First-principles data

We ran PET-OMat-S (machine-learned potential) on Ga₇NP₃Bi₃ (space group R3m) and found that its E_f is 0.02 eV/atom.

We ran GGA-PBEsol on Pt₅Ti (space group Cmmm) and found that its E_f is -0.63 eV/atom.

We ran PET-MAD-S 1.6 (machine-learned potential) on Hf2AgCu (space group P4mm) and found that its E_f is -0.11 eV/atom.

We ran GGA-PBEsol on Nb₄Ta₃ (space group I4/mmm) and found that its E_f is 0.00 eV/atom.

When ZnNaLi₂F₆ (space group Fm3̄m) is calculated with SevenNet-0 (machine-learned potential), the E_f is -2.16 eV/atom.

We ran LDA on Cs2TaOCl5 (space group I4mm) and found that its E_f is -2.31 eV/atom.

We ran SG4 on Zn₂Ag₂Ca (space group I4/mmm) and found that its E_f is -0.16 eV/atom.

When BSeF (space group Amm2) is calculated with r2SCAN+D3(BJ), the E_f is -1.34 eV/atom.

When GaIn₂AlS₂Se₄ (space group P1) is calculated with r2SCAN+D3(BJ)-ATM (remark: doubtful: it includes the strain energy of another functional's geometry), the E_f is -0.81 eV/atom.

When IrTi₃Ta₂ (space group R3̄m) is calculated with LDA (remark: doubtful: it includes the strain energy of another functional's geometry), the E_f is -0.33 eV/atom.

We ran GGA-PBEsol on Rb3Br2Cl (space group Cmcm) and found that its E_f is -1.88 eV/atom.

We ran LDA on Ca₄MgO₅ (space group I4/m) (remark: doubtful: it includes the strain energy of another functional's geometry) and found that its E_f is -3.12 eV/atom.

We ran GGA-PBEsol on cubic SnCa₂ (space group Fm3̄m) and found that its E_f is -0.64 eV/atom.

When NiCuGe₄ (space group R3̄m) is calculated with revTPSS (remark: doubtful: it includes the strain energy of another functional's geometry), the E_f is -0.08 eV/atom.

We ran HSE06 on Ga₂Al₃CuO₈ (space group Imm2) and found that its E_f is -2.33 eV/atom.

We ran HSE06 on Ni₂CoMgC (space group P4/mmm) (remark: doubtful: it includes the strain energy of another functional's geometry) and found that its E_f is -0.01 eV/atom.

When B3Al3P2Sb4 (space group P3m1) is calculated with LDA (remark: doubtful: it includes the strain energy of another functional's geometry), the E_f is 0.22 eV/atom.

When Al4SbBi3 (space group P-43m) is calculated with LDA, the E_f is 0.01 eV/atom.

We ran AM05 on TlCoF6 (space group R-3) (remark: doubtful: it includes the strain energy of another functional's geometry) and found that its E_f is -1.71 eV/atom.

We ran GGA-PBEsol on Al₃AuSc₂ (space group R3̄m) and found that its E_f is -0.64 eV/atom.

We ran SCAN+rVV10 on In₂ZnCu₂Se₅ (space group Cm) (remark: doubtful: it includes the strain energy of another functional's geometry) and found that its E_f is -0.53 eV/atom.

When ScInNa₂SeS₃ (space group Pm) is calculated with GGA-PBEsol, the E_f is -1.29 eV/atom.

When RhPt (space group Pm-3m) is calculated with MACE-MPA-0 (machine-learned potential), the E_f is 0.18 eV/atom.

When ZnHg₃CdTe₅ (space group R3m) is calculated with PET-OMAD-S (machine-learned potential), the E_f is -0.22 eV/atom.